G0W0 with spin-orbit coupling predicts that wurtzite-derived ZnSiN2 has a calculated band gap of 5.20 eV.

DFT-r2SCAN predicts that CuHfSiAs in #129 has a calculated band gap of 0.00 eV.

r2SCAN0 predicts that zircon-type ScAsO4 has a calculated band gap of 7.49 eV.

DFT-r2SCAN predicts that CdCu2SiTe3S in #8 has a calculated band gap of 0.75 eV.

DFT-HSE06 predicts that AuLaO2 in #166 has a calculated band gap of 3.72 eV.

r2SCANh predicts that Zn3TeS2 in #9 has a calculated band gap of 2.65 eV.

DFT-HSE06 predicts that anti-K2NiF4-type Sr4P2O has a calculated band gap of 1.92 eV.

r2SCANh gives IrY6O12 in #148 a calculated band gap of 2.00 eV.

DD-RSH-CAM predicts that Al2Ca3O6 in #139 has a calculated band gap of 5.89 eV.

DFT-PBEsol gives CuTbAs2 in #129 (remark: 4f levels left out) a calculated band gap of 0.00 eV.

GW (G₀W₀@r2SCAN) predicts that α-Al2O3 in R-3c has a calculated band gap of 9.70 eV. When it is measured, the band gap is 8.7 eV (α, single crystal).

DFT-HSE06 gives Ba3Sb2O6 in #2 a calculated band gap of 3.78 eV.